According to r2SCAN+rVV10, Nb2S3Se2Sn2Te3 in Cm has a formation energy of -0.58 eV per atom.